DFT results

Formula & Symmetry & System & Theory & Softest optical mode frequency at q = 0 (negative if unstable) [cm⁻¹] \\
\hline
tetragonal FeMg$_{4}$STe$_{4}$ & I$\bar{4}$ & - & PET-OMat-S (machine-learned potential) & 60.70 \\
trigonal Cd$_{4}$S$_{2}$SeTe & P3m1 & ε_[0001] = -1%, uniaxial & DFT (r2SCAN) & 24.44 \\
monoclinic Nb$_{4}$Sc & C2/m & - & DFT-PBEsol & 72.29 \\
tetragonal YSc$_{4}$N$_{5}$ & I4/m & - & MACE-MPA-0 (machine-learned potential) & 195.0 \\
C10H12N2 & Cc & at 1.5 GPa & rVV10 & 29.48 \\
ZrSn3SSe7 & P3m1 & - & SevenNet-l3i5+D3(BJ) (machine-learned potential) & 14.98 \\
trigonal Fe$_{2}$TaP$_{2}$ & P$\bar{3}$m1 & - & DFT-PBEsol & 146.4 \\
CoRuSi$_{2}$Ti$_{2}$ & R3m & - & PET-OMat-S (machine-learned potential) & -56.73 \\
tetragonal Ga$_{2}$ZrFe$_{2}$ & I4/mmm & - & PET-OMat-S (machine-learned potential) & 111.4 \\
orthorhombic PdFe & Pmma & - & EAM (force field) & 92.82 \\
rhombohedral HgCsN$_{3}$O$_{6}$ & R3 & - & MACE-MPA-0 (machine-learned potential) & 30.23 \\
Hf2V2C3N & R-3m & - & PET-MAD-S 1.6 (machine-learned potential) & 91.91 \\